DFT results

r2SCAN run on WRu2Si [P4/mmm] finished: single-crystal elastic constant C13 = 233.6 GPa, single-crystal elastic constant C33 = 458.6 GPa, single-crystal elastic constant C44 = 166.0 GPa, Voigt-Reuss-Hill Poisson ratio ν_VRH = 0.286, polycrystalline P-wave velocity = 6.392 km/s, polycrystalline transverse sound velocity = 3.498 km/s